First-principles data

- Ru/Si-terminated CsCl-type RuSi(110) surface with one top-plane Si atom replaced by Pd: rev-vdW-DF2 Pd height above the topmost atoms of the clean surface 0.30 Å, distance of Pd from the ideal lattice position 0.30 Å, d_min(Pd–Si) 2.66 Å, d_min(Pd–Ru) 2.71 Å, q_Bader(Pd) -0.25 e, max. host atom displacement 0.29 Å